Calculated properties

clean (-111)-oriented monoclinic HfO2 surface, surface Hf atom (bonded to 6 O, and to O of the adsorbate; 0.8 Å below the adsorbate-free surface's top heavy atom) beside intact adsorbed Si(OEt)4, coverage 0.76 per nm² by PBEsol ΔSCF on r²SCAN+rVV10 geometries (remark: its lab check passed, but had no case like this; its calibration, in a metal, may not carry over; less sure for a transition metal in a compound) → binding energy Eb of the hafnium 4f7/2 level with respect to the vacuum level of the surface without adsorbates (calibrated to one measured line) 21.11 eV